Calculated properties

[LAK on r2SCAN geometries] amorphous 1:3:2 indium-gallium-zinc oxide, O atom (bonded to 2 Ga and 1 Zn at 1.80 to 1.98 Å), defect-free, quenched sample 6 (remark: such values missed their lab check; a learned potential made the glass): ¹⁷O NMR quadrupolar coupling parameter C_Q = 3.58 MHz
[HSE06 ΔSCF on r2SCAN+rVV10 geometries] hexagonal La₂O₃ with a bare (0001) surface, Hf atom (bonded to 4 N, and to O of the surface) of intact adsorbed Hf(NMe2)4, coverage 0.83 per nm² (remark: its lab check passed, but had no case like this; its calibration, in a metal, may not carry over; a little less sure, as it converged slowly; less sure for a transition metal in a compound): Hf 4f7/2 core ionization energy (relative to the vacuum level of the surface with no adsorbate, calibrated using one experimental peak) = 19.95 eV
[r2SCAN+rVV10 with HSE06 band edges] monoclinic arsenic triselenide (As₂Se₃) (C2/m, No. 12), gold at an interstitial site (remark: a lower state may be missing; this method missed its lab check on levels): ZPL position for electron capture by a center of charge 0 = 0.68 eV
[r2SCAN with semicore states] amorphous Ga-Zn-O with Ga:Zn = 5:1, O atom (bonded to 3 Ga at 1.87 to 1.92 Å), defect-free, quenched sample 8 (remark: such values missed their lab check; a learned potential made the glass): ¹⁷O NMR quadrupolar coupling parameter C_Q = 6.10 MHz